Calculated properties

Q: What does HSE06 give for the (001) surface of Nb6Mo5Ge (space group Immm) (6.8 Å film) (remark: doubtful: it includes the strain energy of another functional's geometry)?
A: The surface energy γ is 3.20 J m-2.

Q: What does PBEsol give for a (0001) slab of trigonal Ga2 Mn2 Si1 (space group #164) (t_film = 10.0 Å)?
A: The surface energy γ is 1.77 J m-2.

Q: What does PBEsol give for a (100) slab of orthorhombic Mo5 Nb1 Ti1 (space group #42) (t_film = 7.9 Å)?
A: The surface energy γ is 3.23 J m-2.

Task: estimate the PBEsol result for a (010) slab of orthorhombic B1 Pt2 (space group #58) (t_film = 8.4 Å).
Answer: surface energy γ 2.26 J m-2

Q: What does HISS give for a (010) slab of monoclinic Ag1 Au1 K2 S2 (space group #12) (t_film = 6.3 Å) (remark: doubtful: it includes the strain energy of another functional's geometry)?
A: The surface energy γ is 0.17 J m-2.

Task: estimate the N12 result for a (10-10) slab of hexagonal Pd1 Sn1 (space group #194) (t_film = 14.1 Å) (remark: doubtful: it includes the strain energy of another functional's geometry).
Answer: surface energy γ 0.87 J m-2

Task: estimate the HSE12s result for a (001) slab of triclinic As2 Ni8 Sn1 (space group #2) (t_film = 12.0 Å) (remark: doubtful: it includes the strain energy of another functional's geometry).
Answer: surface energy γ 1.67 J m-2

Task: estimate the PET-OMat-S (machine-learned potential) result for the (100) surface of CaRu2As2 (space group I4/mmm) (4.2 Å film).
Answer: surface energy γ 1.30 J m-2